Computed values

| Crystal | Case | Functional | Remark | Work function of the uncoated surface [eV] |
|---|---|---|---|---|
| bare Al(111) substrate | ordered monolayer of the thiol C10H5F17S (R-SH → RS* + ½ H2, R = 1H,1H,2H,2H-perfluorodecyl), 2.9 molecules per nm², 1 per cell | optB88-vdW on rev-vdW-DF2 geometries | not checked against measurements; noisy by about 0.05 eV | 4.20 |
| bare Cu(110) | ordered monolayer of the phosphonic acid C12H27O3P (R-PO(OH)2 → RPO3H* + ½ H2, R = dodecyl), 4.46 molecules per nm², 2 per cell | BEEF-vdW on rev-vdW-DF2 geometries | not checked against measurements | 4.65 |